Compound, Space group, Functional, Remark, Enthalpy of formation [eV/atom]
ReIr5, Cmmm, OFR2, -, -0.1
monoclinic Na2HOBr, P21/m, OFR2, -, -1.5
tetragonal ZrTaTi2Ge2, P4mm, PBEsol, -, -0.6
tetragonal Sc2RuZn2, I4/mmm, r²SCAN+D3(BJ), doubtful: it includes the strain energy of another functional's geometry, -0.5